Simulation summary

Within rev-vdW-DF2, Cs3KNa4Se2Te2 [I4mm] (remark: doubtful: it includes the strain energy of another functional's geometry) is found to have an energy of mixing from K2Na2SeTe and Cs2Na2SeTe in the P4mm structure of 5.422 meV/atom.